Calculated properties

| compound | space group | case | method | result |
|---|---|---|---|---|
| Hf3S5Se | - | 2D slab, both in-plane lattice constants changed by +1.5% | DFT (PBEsol) | nearest-neighbor distance averaged over all atoms 2.550 angstrom; distance between the outermost atomic planes 3.009 angstrom; distance from selenium to the closest atom in its first coordination shell 2.673 angstrom; distance from selenium to the furthest atom in its first coordination sphere 2.673 angstrom |
| MoReS4 | - | 2D slab, both in-plane lattice constants changed by +1.6% | DFT (PBE) | nearest-neighbor distance averaged over all atoms 2.396 angstrom; distance between the outermost atomic planes 3.185 angstrom; distance from sulfur to the closest atom in its first coordination shell 2.381 angstrom; distance from sulfur to the furthest atom in its first coordination sphere 2.472 angstrom |
| RbC8 | Fddd | -2.25% uniaxial strain along [010], other dimensions held | DFT (r2SCAN) | nearest-neighbor distance averaged over all atoms 1.597 angstrom; distance from rubidium to the closest atom in its first coordination shell 3.148 angstrom; distance from rubidium to the furthest atom in its first coordination sphere 3.186 angstrom |
| In2NAs | P3m1 | -1.5% equibiaxial strain in (10-10), other strain components zero | DFT (PBEsol) | nearest-neighbor distance averaged over all atoms 2.269 angstrom; distance from arsenic to the closest atom in its first coordination shell 2.518 angstrom; distance from arsenic to the furthest atom in its first coordination sphere 2.613 angstrom |